Formula	Symmetry	Case	Theory	Result
tetragonal Mg3 S4 Se2 Zn3	P4mm, no. 99	-	r2SCAN	energy of formation -1.09 eV/atom
tetragonal Ba2 Zn1	I4/mcm, no. 140	-	PBEsol	lattice constant a 8.017 Å; lattice constant c 7.508 Å; density 4.680 g/cm³; mean distance to the nearest neighbour 3.463 Å
orthorhombic Au1 Ba1 La1 S3	Cmcm, no. 63	-	r2SCAN	hole mass (harmonic mean over directions) 0.646 m_e
tetragonal Ga1 In1 Zn1	P4/nmm, no. 129	-	PBEsol	calculated band gap 0.00 eV
PdPt2Al3	P4/mmm	-	HSE06	bulk modulus 188 GPa
tetragonal Co2 Fe1 N1 Pd1	P4/mmm, no. 123	-	optB86b-vdW	volume 10.9 Å³/atom
monoclinic Pb1 S1 Se1 Sn1	P2/m, no. 10	biaxially strained by +1.6% in the (010) plane	HSEsol+SOC	calculated band gap 0.00 eV
monoclinic C1 Ge1 Pb4	Cm, no. 8	-	LDA	density of states within about 0.2 eV of the Fermi level 0.329 states/eV per atom